First-principles data

Q: What does DFT-PBEsol give for the (11-20) surface of W2MoN3 in P-6m2 (4.3 Å film)?
A: The density of states within about 0.2 eV of the Fermi level is 0.635 states/eV per atom.

Q: What does DFT-r2SCAN give for the point defect Fᵢ⁰ in GeK₃Se₃ in C2/m (28-atom cell)?
A: The largest shift of a host atom is 1.009 Å.

Q: What does PBE0 give for CGe₂Si₅ in I4̄?
A: The calculated band gap is 1.48 eV.

Q: What does PET-OMat-S (machine-learned potential) give for the point defect Ag_Al in A15 AlNb₃ (1 in 8)?
A: The substitution energy is 1.44 eV.